{"compound": "HfO2", "space_group": "Pca21", "system": "Mg on Hf's site next to interstitial H, charge 0, spin 1/2, about C1 symmetry, nucleus: O with 3 Hf at 2.05 to 2.15 Å, 2.76 Å from the atom with the most spin", "method": "DD-PBE0 on HSE06 geometries", "remark": "this charge is never the stable one; the electron may be partly the host's own", "¹⁷O A_iso [MHz]": -5.36, "¹⁷O dipolar hyperfine coupling T (A∥ = a_iso + 2T) [MHz]": -4.60, "quadrupolar coupling constant χ of oxygen-17 [MHz]": 2.28, "atomic spin population (Voronoi partitioning) [electrons]": 0.024}
{"compound": "Mo/o-HfO₂/Mo stack in short circuit ((001)-oriented Pca2_1 film, (110)-oriented metal)", "system": "8 cation planes thick, bcc Mo strained to fit the film, abrupt single-domain model, polarization counted from cubic fluorite, with 1 O added for each outermost cation at its top interface, polarized toward the top interface", "method": "LDA on r2SCAN+rVV10 geometries", "remark": "not checked against measurements", "E_z in the film (+z along the out-of-plane polarization) [MV/cm]": 0.3}
{"compound": "boron nitride", "space_group": "F4̄3m, No. 216", "system": "B-site Cu, charge 0, spin 1, about C2v symmetry, nucleus: N with 4 B at 1.55 to 1.57 Å, 4.02 Å from the atom with the most spin, mean of 4 alike", "method": "r2SCAN on HSE06 geometries", "remark": "in a test radical the isotropic part was over 25% off the all-electron value", "a_iso(¹⁴N) [MHz]": 2.54, "¹⁴N anisotropic hyperfine constant b (A∥ = a + 2b) [MHz]": 0.89}
{"compound": "reaction Rh(CH2CHCHCH2)Cp(g) + 9 HCOOH(g) → Rh(s) + 18 CO(g) + 29/2 H2(g)", "method": "RPBE//rev-vdW-DF2", "remark": "this method missed its lab check, putting depositions too far uphill", "electronic contribution to the reaction energy [eV]": 17.93, "reaction free energy at 200 °C with each gas at 1 bar [eV]": -0.69, "reaction free energy at 300 °C with each gas at 1 bar [eV]": -3.79, "reaction free energy at 400 °C with each gas at 1 bar [eV]": -6.92}
{"compound": "gallium zinc oxide (amorphous, 1 Ga per 5 Zn)", "system": "O atom (neighbours Ga at 1.89 Å (which has 4 O), Zn at 1.97 Å (3 O), Zn at 2.06 Å (4 O), Zn at 2.28 Å (5 O); 2.22 Å from the defect) at an O vacancy (charge +2; the missing O was bonded to 4 Zn; nearest metals Zn at 2.1 Å, Zn at 2.4 Å, Zn at 2.6 Å, Zn at 3.0 Å and Ga at 3.2 Å)", "method": "HSE06 on r2SCAN geometries", "remark": "such values missed their lab check; a learned potential made the glass; includes a lasting rearrangement of the glass", "¹⁷O quadrupole coupling constant (C_Q) [MHz]": 2.80, "EFG tensor asymmetry": 0.32}
{"compound": "amorphous Ga-Zn oxide (Ga:Zn = 2:1)", "system": "Zn atom (bonded to 4 O; 2.77 Å from the defect) at an O vacancy (charge 0; the missing O was bonded to 2 Ga and 2 Zn; nearest metals Ga at 1.6 Å, Ga at 1.8 Å, Zn at 2.5 Å, Zn at 2.6 Å and Zn at 2.8 Å)", "method": "r2SCAN", "remark": "such values missed their lab check; a learned potential made the glass", "C_Q(⁶⁷Zn) [MHz]": 23.3, "EFG tensor asymmetry": 0.50}
{"compound": "single Ni adatom on a pseudomorphic Ni bilayer on the Co(0001) surface", "method": "transition-state theory on r2SCAN+rVV10 with RPBE's prefactor", "remark": "not checked against measurements; the added element's arrangement is assumed", "single-path hopping rate in the most favorable direction at 25 °C [s⁻¹]": 2.5e+10, "single-path hopping rate in the most favorable direction at 100 °C [s⁻¹]": 6.3e+10}
{"compound": "zincblende gallium arsenide", "system": "H interstitial paired with Ga-site B, charge 0, spin 1/2, about C3v symmetry, nucleus: Ga with 4 As at 2.45 to 2.46 Å, 10.49 Å from the atom with the most spin, mean of 3 alike", "method": "DD-PBE0 on HSE06 geometries", "remark": "the isotropic part lacks core polarization", "⁶⁹Ga isotropic hyperfine coupling [MHz]": 7.56, "b(⁶⁹Ga) (axial hf term, A∥ = a + 2b) [MHz]": 0.17}
{"compound": "clean (110) surface of GaP", "system": "reaction P2(g) → P2* (adsorption of a growth species), computational cell spanning 1.25 nm^2", "method": "HSE06-D3(BJ)//r2SCAN+rVV10", "remark": "not checked against measurements", "ΔE_ads, negative for binding [eV]": -1.47}
{"compound": "ordered ZnSe₀.₂₅S₀.₇₅", "space_group": "P4̄3m, No. 215", "system": "Zn-site W, ordered alloy, under the most favorable growth conditions for the defect, Δμ_W = 0 eV and Δμ_Zn = -0.61 eV relative to the elemental phases", "method": "r2SCAN with HSE06 band edges", "remark": "an unsure finite-size correction; not checked against measurements", "formation energy E_f of the defect with charge +4 for a Fermi level at the top of the valence band [eV]": 0.80, "formation energy E_f of the defect with charge +3 for a Fermi level at the top of the valence band [eV]": 0.42}
{"compound": "a free-standing (111) film of 6 cation layers cut from monoclinic (P21/c) ZrO2", "system": "bare, doped with 1 Al for Zr and 1 interstitial H per 49 Å² cell, dopants in the outermost cation layer", "method": "PBEsol on r2SCAN+rVV10 geometries", "remark": "not checked against measurements; includes a lasting rearrangement of the host", "dissolution energy of aluminium from α-alumina and H₂O, with monoclinic ZrO₂ as by-product [eV per Al]": 0.110, "doping-induced change in the vacuum level difference (dopant-side surface minus opposite surface) [eV]": -0.40}
{"compound": "Ir(acac)2 on Ir(100)", "system": "acac: acetylacetonate", "method": "RPBE//rev-vdW-DF2", "remark": "the same calculation in rev-vdW-DF2 missed its lab check", "formation energy ΔE_f with respect to solid iridium and gaseous CH₄, H₂O and H₂ [eV]": 13.21}
{"compound": "otherwise hydrogen-covered silicon (110) face", "system": "band of the umbrella of CH3 bonded to Si (one mode per cell) at the reacting site after the step SiH3CH3(g) → SiH2CH3* + H* (at two bonded surface atoms (bare Ge and bare Ge)), slab model with a cell area of 1.3 nm²", "method": "rev-vdW-DF2", "remark": "not checked against measurements; the product may have lower forms", "IR intensity per cell with the field normal to the surface [km/mol]": 2.7}
{"compound": "porous organosilicate glass (SiCOH) with two methyl groups to three Si (modelled as Si27C18O45H54)", "system": "reaction Si-CH3 + H2S → Si-SH + CH4 of one molecule with one Si-CH3 bond, at one 1.84 Å bond picked for a low product, with the attacked Si bonded to 3 O and 1 C, and the leaving C to 3 H and 1 Si at angles of 109°, 111° and 113° to the bond", "method": "r2SCAN+rVV10", "remark": "this method missed its lab check on reaction energies; the glass is a bond-switching model", "energy change on reaction (starting from the free gas and the empty glass, by-product lost to the gas phase, negative if energetically favoured) [eV]": -0.74}
{"compound": "bond scission in SiBr₂* yielding SiBr* + Br* on Si-terminated NbSi₂(101̄2) after adsorption of an additional 15.6 Si atoms nm⁻²", "system": "periodic surface cell of 1.53 square nanometres", "method": "RPBE//rev-vdW-DF2", "remark": "the surface itself rearranges; the layer rearranges into a lower form than its reference; an adsorbed state may be short-lived; the layer has a lower arrangement that the search missed; the layer is metastable", "reverse reaction barrier with respect to separately adsorbed products [eV]": 0.90}
{"compound": "sphalerite-type AlN with Ga and La occupying 16.7% and 16.7% of the cation sublattice, respectively", "system": "fully relaxed, single Al₃₂Ga₈La₈N₄₈ SQS", "method": "HSE06 on r2SCAN+rVV10 geometries", "remark": "this method missed its lab check", "calculated bandgap (counting any defect levels) [eV]": 3.40}